WTa₂Ru₅ (space group No. 42) by HSE06 => calculated band gap 0.0 eV
Al₂B₃N₅ (space group No. 119) by AK13 => calculated band gap 3.5 eV
ordered ZnSi₀.₅Ge₀.₅Se₃ (space group No. 146) by DD-r2SCANH => calculated band gap 1.1 eV
Sc₃Rb₂CuO₆ (space group No. 12) by HSE06 => calculated band gap 4.2 eV
InGa₄BAs₆ (space group No. 156), on the lattice of InGa4BP6 by r2SCAN0 => calculated band gap 1.1 eV
InVSe₂ (space group No. 187) by PBEsol => calculated band gap 0.0 eV
2H-ScCuO₂, at 2.5 GPa by HSE06 => calculated band gap 3.9 eV [lab value: ScCuO2 (phase not stated) at ambient pressure: optical gap = 3.3 eV]
Sr₃TaN₃ (space group No. 63), on the lattice of Ca3TaN3 by HSE12s => calculated band gap 1.4 eV
RbMgTlF₄ (space group No. 107) by PBEsol => calculated band gap 4.1 eV
In₃PAsSb (space group No. 156) by HSE06 => calculated band gap 0.0 eV
Mg₂YSi₂ (space group No. 123), -0.8% biaxial strain in the (001) plane by WC => calculated band gap 0.0 eV
ordered NaMgP₀.₅Sb₀.₅ (space group No. 99) by HSE06 => calculated band gap 1.5 eV
K₂PdF₃Cl (space group No. 38) by r2SCAN => calculated band gap 1.7 eV
Ru₄PdSi₅ (space group No. 123) by vdW-DF-C09 => calculated band gap 0.0 eV
ZrAgIn (space group No. 194) by HSE06 => calculated band gap 0.0 eV
ordered Ta₂CSeTe₀.₅S₀.₅ (space group No. 8) by HSE06+D3(BJ) => calculated band gap 0.0 eV